trigonal MgO2H2 (0001)/monoclinic Ga4GeO8 (20-1) interface / r²SCAN+rVV10 with HSE06 band edges / valence offset (film less substrate): 3.32 eV / conduction offset (film less substrate): 5.61 eV
Fm-3m CaO(100) on C2/m Lu2Si2O7(110) / r²SCAN+rVV10 with HSE06 band edges / valence offset (film less substrate): 1.45 eV / conduction offset (film less substrate): 0.0320 eV
R-3c Ga2O3(01-12) on R-3c Al2O3(01-12), fit 2 / r²SCAN+rVV10 with HSE06 band edges / valence offset (film less substrate): 0.359 eV / conduction offset (film less substrate): -3.20 eV; vs measured: the interface of Ga2O3 with Al2O3: valence band offset = 0.86 eV (Al2O3's edge is the higher, film, sputtered Al2O3, type II, XPS), conduction band offset = 1.5 eV (Al2O3's edge is the higher, film, Al2O3 by plasma-enhanced ALD)
Pmc21 InGaN2(010) [wurtzite (10-10)] on P-6m2 GaSe(0001) / r²SCAN+rVV10 with HSE06 band edges / valence offset (film less substrate): -0.131 eV / conduction offset (film less substrate): -0.317 eV
orthorhombic CsO (010)/monoclinic Bi2Se3O10 (11-1) interface / r²SCAN+rVV10 with HSE06 band edges / valence offset (film less substrate): 3.08 eV / conduction offset (film less substrate): 1.62 eV
cubic MgS (100)/orthorhombic Ca2Sn (001) interface / r²SCAN+rVV10 with HSE06 band edges / valence offset (film less substrate): -3.26 eV / conduction offset (film less substrate): 0.197 eV
I-42d ZnSnP2(110) on F-43m DyNiSb(110) / r²SCAN+rVV10 with HSE06 band edges (remark: 4f levels left out) / valence offset (film less substrate): -0.494 eV / conduction offset (film less substrate): 0.791 eV
Pnma Sb2S3(100) on P-4m2 AlInAs2(001) [zincblende (100)] / r²SCAN+rVV10 with HSE06 band edges / valence offset (film less substrate): -1.35 eV / conduction offset (film less substrate): -0.959 eV
rhombohedral RbDyS2 (10-14)/cubic BaSnO3 (110) interface / r²SCAN+rVV10 with HSE06 band edges (remark: 4f levels left out) / valence offset (film less substrate): 2.29 eV / conduction offset (film less substrate): 2.85 eV
P63/mmc MoSe2(0001) on R-3m Ba2NF(10-14) / r²SCAN+rVV10 with HSE06 band edges / valence offset (film less substrate): -0.587 eV / conduction offset (film less substrate): -1.02 eV
cubic KBr (100)/pyroxene-type BiGaO3 (100) interface / r²SCAN+rVV10 with HSE06 band edges / valence offset (film less substrate): -0.379 eV / conduction offset (film less substrate): 2.20 eV
tetragonal ZnF2 (101)/tetragonal SnO2 (101) interface, fit 3 / r²SCAN+rVV10 with HSE06 band edges / valence offset (film less substrate): -1.24 eV / conduction offset (film less substrate): 2.06 eV
skutterudite IrAs3 (110)/cubic NaBr (110) interface, fit 2 / r²SCAN+rVV10 with HSE06 band edges / valence offset (film less substrate): 3.92 eV / conduction offset (film less substrate): -0.688 eV
orthorhombic perovskite YScO3 (001)/cubic GaAs (110) interface / r²SCAN+rVV10 with HSE06 band edges / valence offset (film less substrate): -2.54 eV / conduction offset (film less substrate): 2.46 eV
rhombohedral Fe2O3 (0001)/antifluorite K2S (111) interface / r²SCAN+rVV10 with HSE06 band edges / valence offset (film less substrate): 0.505 eV / conduction offset (film less substrate): 0.592 eV
orthorhombic Nd2S3 (101)/cubic InP (110) interface / r²SCAN+rVV10 with HSE06 band edges (remark: 4f levels left out) / valence offset (film less substrate): -0.305 eV / conduction offset (film less substrate): -0.258 eV
tetragonal InGaSb2 (100) [zincblende (110)]/cubic GaAs (110) interface / r²SCAN+rVV10 with HSE06 band edges / valence offset (film less substrate): 0.105 eV / conduction offset (film less substrate): -1.09 eV
F-43m AlP(110) on Fm-3m PbTe(100), fit 2 / r²SCAN+rVV10 with HSE06 band edges / valence offset (film less substrate): -0.714 eV / conduction offset (film less substrate): 1.17 eV
Fm-3m LiH(100) on Pm-3m BaSnO3(100) / r²SCAN+rVV10 with HSE06 band edges / valence offset (film less substrate): 1.08 eV / conduction offset (film less substrate): 2.46 eV
chalcopyrite AgInTe2 (001)/cubic Ca3SnO (100) interface / r²SCAN+rVV10 with HSE06 band edges / valence offset (film less substrate): -1.24 eV / conduction offset (film less substrate): -0.685 eV
orthorhombic SrV2O6 (001)/cubic BaSnO3 (110) interface / r²SCAN+rVV10 with HSE06 band edges / valence offset (film less substrate): 0.114 eV / conduction offset (film less substrate): 1.74 eV
wurtzite-derived Mg2PN3 (100)/tetragonal NiF2 (101) interface / r²SCAN+rVV10 with HSE06 band edges / valence offset (film less substrate): 1.77 eV / conduction offset (film less substrate): 0.928 eV
hexagonal Sc2O2S (0001)/trigonal La2O3 (0001) interface / r²SCAN+rVV10 with HSE06 band edges / valence offset (film less substrate): 1.27 eV / conduction offset (film less substrate): -0.766 eV
I4/mmm Ba3In2O6(001) on Fm-3m NaBr(100) / r²SCAN+rVV10 with HSE06 band edges / valence offset (film less substrate): 0.353 eV / conduction offset (film less substrate): -2.87 eV